With r²SCAN, we obtain for Al₃Rh₄Cr (space group Pmmm, orthorhombic) an occupation n_3d per Cr atom of 4.8, an occupied Cr 3d band center relative to the Fermi level of -2.17 eV, an occupation n_4d per Rh atom of 8.5, an occupied Rh 4d band center relative to the Fermi level of -3.24 eV, an occupation n_3p per Al atom of 2.1 and an occupied Al 3p band center relative to the Fermi level of -4.42 eV. Calculations on RhCo₂W (space group Amm2, orthorhombic) with r²SCAN yield an occupation n_5d per W atom of 5.0, an occupied W 5d band center relative to the Fermi level of -3.38 eV, an occupation n_3d per Co atom of 7.8, an occupied Co 3d band center relative to the Fermi level of -2.34 eV, an occupation n_4d per Rh atom of 8.2 and an occupied Rh 4d band center relative to the Fermi level of -3.63 eV. Calculations on TbHI2 (space group R3m) with r²SCAN+rVV10 yield an occupation n_5d per Tb atom of 2.0, an occupation n_1s per H atom of 1.2, an occupied H 1s band center relative to the valence band maximum of -2.61 eV, an occupation n_5p per I atom of 5.2 and an occupied I 5p band center relative to the valence band maximum of -1.93 eV. Calculations on C₂₂H₃₂N₆O₆ (space group P1̄, triclinic) with r²SCAN+rVV10 yield an occupation n_2p per C atom of 2.8, an occupied C 2p band center relative to the valence band maximum of -4.55 eV, an occupation n_1s per H atom of 0.7, an occupied H 1s band center relative to the valence band maximum of -5.09 eV, an occupation n_2p per O atom of 4.7 and an occupied O 2p band center relative to the valence band maximum of -3.12 eV. Calculations on SnBa₂CsS₄Cl (space group I4/mcm, tetragonal) with r²SCAN+rVV10 yield an occupation n_5p per Cs atom of 6.0, an occupied Cs 5p band center relative to the valence band maximum of -6.87 eV, an occupation n_5p per Ba atom of 6.0, an occupied Ba 5p band center relative to the valence band maximum of -11.83 eV, an occupation n_5s per Sn atom of 1.1 and an occupied Sn 5s band center relative to the valence band maximum of -7.99 eV. Calculations on TaAg₆F₁₂ (space group R3̄, rhombohedral) with r²SCAN yield an occupation n_4d per Ag atom of 9.8, an occupied Ag 4d band center relative to the Fermi level of -1.43 eV, an occupation n_5d per Ta atom of 2.0, an occupied Ta 5d band center relative to the Fermi level of -7.01 eV, an occupation n_2p per F atom of 5.6 and an occupied F 2p band center relative to the Fermi level of -4.80 eV. Calculations on ZnVY₂N (space group P4/mmm, tetragonal) with r²SCAN yield an occupation n_2p per N atom of 4.2 and an occupied N 2p band center relative to the Fermi level of -4.66 eV. With r²SCAN, we obtain for RuCd₂Ag₃O₆ (space group C2/m, monoclinic) an occupation n_2p per O atom of 5.1 and an occupied O 2p band center relative to the valence band maximum of -3.22 eV. Calculations on Bi₂CdCaBa (space group Cmc2₁, orthorhombic) with r²SCAN+rVV10 yield an occupation n_5p per Ba atom of 6.0, an occupied Ba 5p band center relative to the valence band maximum of -14.11 eV, an occupation n_4d per Cd atom of 10, an occupied Cd 4d band center relative to the valence band maximum of -9.10 eV, an occupation n_6s per Bi atom of 1.8 and an occupied Bi 6s band center relative to the valence band maximum of -10.67 eV. Calculations on Ra₂AsBr (space group R3̄m, rhombohedral) with r²SCAN+rVV10 yield an occupation n_4s per As atom of 1.8, an occupied As 4s band center relative to the valence band maximum of -8.25 eV, an occupation n_4p per As atom of 5.0, an occupied As 4p band center relative to the valence band maximum of -0.36 eV, an occupation n_4p per Br atom of 5.8 and an occupied Br 4p band center relative to the valence band maximum of -4.17 eV. Calculations on Ga₂ZnV₆ (space group P1̄, triclinic) with r²SCAN yield an occupation n_4p per Ga atom of 2.6 and an occupied Ga 4p band center relative to the Fermi level of -3.54 eV. With r²SCAN+rVV10, we obtain for MnAsTe₄ (space group P2/m, monoclinic) an occupation n_3d per Mn atom of 5.5, an occupied Mn 3d band center relative to the Fermi level of -3.23 eV, an occupation n_4s per As atom of 1.9, an occupied As 4s band center relative to the Fermi level of -10.86 eV, an occupation n_4p per As atom of 3.1 and an occupied As 4p band center relative to the Fermi level of -4.33 eV. With r²SCAN+rVV10, we obtain for Sr₄AsP₂ (space group I4̄2d, tetragonal) an occupation n_4s per As atom of 1.8, an occupied As 4s band center relative to the Fermi level of -9.10 eV, an occupation n_4p per As atom of 4.8, an occupied As 4p band center relative to the Fermi level of -0.90 eV, an occupation n_3p per P atom of 4.8 and an occupied P 3p band center relative to the Fermi level of -0.88 eV. Calculations on C₈H₇BrN₄ (space group Pca2₁, orthorhombic) with r²SCAN+rVV10 yield an occupation n_4p per Br atom of 5.0 and an occupied Br 4p band center relative to the valence band maximum of -2.08 eV. Calculations on Pu₂MnSrN₄ (space group Cmcm, orthorhombic) with r²SCAN yield an occupation n_3d per Mn atom of 5.2, an occupied Mn 3d band center relative to the valence band maximum of -2.87 eV, an occupation n_6d per Pu atom of 1.7, an occupied Pu 6d band center relative to the valence band maximum of -3.19 eV, an occupation n_5f per Pu atom of 5.0 and an occupied Pu 5f band center relative to the valence band maximum of -1.31 eV. Calculations on Nb₃Sc₁₁O₂₄ (space group P1, triclinic) with r²SCAN yield an occupation n_3d per Sc atom of 1.2, an occupied Sc 3d band center relative to the valence band maximum of -2.53 eV, an occupation n_4d per Nb atom of 2.5, an occupied Nb 4d band center relative to the valence band maximum of -3.83 eV, an occupation n_2p per O atom of 4.9 and an occupied O 2p band center relative to the valence band maximum of -2.12 eV.